DFT results

crystal & space group & case & method & remark & result \\
\hline
MgHfCu4 & F-43m & Co substituting for Cu, 1 in 16 & DFT-r2SCAN & - & electronic density of states near the Fermi level (within about 0.4 eV) 0.466 states/eV per atom \\
orthorhombic ordered Cd$_{0.75}$Zn$_{0.25}$S$_{0.5}$Te$_{0.5}$ & Pmm2 & P substitutional on Te (PTe) (next to 2 Cd and 2 Zn), 1 in 8 & DFT-r2SCAN & - & substitutional energy 1.4 eV \\
rhombohedral Fe$_{7}$Ni & R$\bar{3}$m & neutral vacant Fe site (VFe) (site 3 of 4), 32-atom cell, Fe-rich & r²SCAN+rVV10 & doubtful: it includes the strain energy of another functional's geometry & formation energy E$_{f}$ 2.2 eV \\
PbSnSSe & R3m & (11-20) surface, 6.3 Å film & DFT (LDA) & doubtful: the cells may differ in a second way, such as a distortion that only some of them made, so their differences needn't come from the stated change & IP 4.6 eV \\
monoclinic nickel tungstate & P2$_{1}$/c & (010) facet, 7.0 Å film & PBEsol+DMFT & - & maximum dynamically screened moment of a d shell in the paramagnetic state 1.867 μB; largest instantaneous d-electron local moment 1.910 μB \\
triclinic Ta$_{2}$NbB$_{4}$ & P1 & - & HSE03+SOC & doubtful: it includes the strain energy of another functional's geometry & energy relative to the composition-weighted average of Ta$_{3}$B$_{4}$ and Nb$_{3}$B$_{4}$ in their Immm forms -5.225 meV per atom \\
monoclinic Ba$_{3}$In$_{2}$Bi$_{4}$ & C2/m & (010) facet, 4.9 Å film & DFT-r2SCAN & - & IP 3.0 eV \\
tetragonal Ti$_{4}$Rh$_{5}$Al & P4/mmm & - & N12 & - & electronic density of states near the Fermi level (within about 0.2 eV) 1.037 states/eV per atom \\
AgGe2As3 & Cc & (010) surface, 18.3 Å film & DFT (LDA) & doubtful: it includes the strain energy of another functional's geometry & γ$_{surf}$ 0.7 J m-2 \\
CuLi$_{6}$B$_{4}$O$_{10}$ & P1, triclinic & - & r²SCAN0 & doubtful & theoretical widest DOS gap near the Fermi level E$_{F}$ 5.749 eV \\
orthorhombic Mg$_{4}$La$_{2}$PtCu & Amm2 & neutral vacant La site (VLa) (next to 10 Mg and 3 Pt), 32-atom cell, from the pure elements & DFT-HSE06 & doubtful: it includes the strain energy of another functional's geometry & formation energy E$_{f}$ 2.6 eV \\
hexagonal Pd$_{2}$AuZn$_{6}$ & P$\bar{6}$2m & - & DFT-r2SCAN & - & lattice constant a 7.402 Å; c-axis lattice parameter 2.792 Å \\
Cd3Hg2S3Se2 & C2 & (100) surface, 4.7 Å film & PET-MAD-S 1.6 (machine-learned potential) & - & γ$_{surf}$ 0.4 J m-2 \\
cubic Ti$_{2}$Ru$_{6}$C & Fm$\bar{3}$m & - & vdW-DF-cx & - & electronic density of states near the Fermi level (within about 0.4 eV) 1.018 states/eV per atom \\
orthorhombic In$_{2}$AlAs$_{3}$ & C222$_{1}$ & (110) facet, 11.3 Å film & rMS-RPBEl & - & IP 4.6 eV \\
trigonal HfTaNb & P3m1 & (11$\bar{2}$0) facet, 4.7 Å film & r²SCAN+SOC & - & electronic density of states near the Fermi level (within about 0.2 eV) 1.271 states/eV per atom \\
monoclinic N$_{2}$H$_{3}$I$_{3}$ & P2$_{1}$/m & neutral vacant I site (VI) (site 2 of 3), 32-atom cell & rev-vdW-DF2 & - & net μ$_{spin}$ per cell 0.999 μB; largest on-site spin moment 0.417 μB \\
cubic MnNi$_{3}$Se$_{4}$ & P$\bar{4}$3m & - & DFT-r2SCAN & - & heat of formation -0.4 eV per atom \\
tetragonal Ru$_{3}$PtGeSi$_{3}$ & P4mm & (110) facet, 10.6 Å film & DFT-r2SCAN & - & γ$_{surf}$ 0.9 J m-2 \\
Li$_{2}$RbF$_{3}$ & I4/mmm, tetragonal & - & DFT-r2SCAN & - & theoretical band gap 8.4 eV \\
Ag2CdSnTe4 & I-42m & I substituting for Te, 1 in 16 & DFT-PBEsol & - & theoretical electronic gap between occupied and empty levels 0.000 eV \\
trigonal ordered Ba$_{0.5}$Sr$_{0.5}$AgZn & P$\bar{3}$m1 & (11$\bar{2}$0) facet, 9.2 Å film & DFT-r2SCAN & - & mean NN distance 2.868 Å; slab thickness between the outermost nuclei 7.087 Å; smallest interatomic separation 2.585 Å \\
tetragonal Ag$_{4}$Zn$_{5}$Al & P4/mmm & (110) facet, 7.9 Å film & DFT-HSE06 & doubtful: it includes the strain energy of another functional's geometry & γ$_{surf}$ 0.9 J m-2 \\
trigonal Mg$_{3}$La$_{3}$AuIn$_{2}$ & P31m & neutral Mg on the In site (MgIn), 27-atom cell, from the pure elements & TM & doubtful: it includes the strain energy of another functional's geometry & formation energy E$_{f}$ 1.3 eV \\